Simulation summary

LiRaPt2Al2 (Cmmm) by r2SCAN+rVV10 => net moment 0.00 μB per atom
ZrRuSb (F-43m) by r2SCAN => net moment 0.00 μB per atom
L21 Ni2NbAl by r2SCAN => net moment 0.00 μB per atom
stumpflite (PtSb) by r2SCAN+rVV10 => net moment 0.00 μB per atom
NaGe2N3 (Cmc2_1) by r2SCAN => net moment 0.00 μB per atom
Li5TcO6 (C2/m) by r2SCAN+rVV10 => net moment 0.00 μB per atom
Li5ScO4 (P2/m) by r2SCAN => net moment 0.00 μB per atom
UTaO5F (P2_1/m) by r2SCAN+rVV10 => net moment 0.00 μB per atom